First-principles data

| formula | symmetry | functional | alloy formation enthalpy from the Pm parent compounds BiSbAs2 and BiSbP2 [meV/atom] |
|---|---|---|---|
| Bi2Sb2As3P | Cm | PBEsol | 6.050 |
| Bi2Sb2AsP3 | Cm | PBEsol | 1.472 |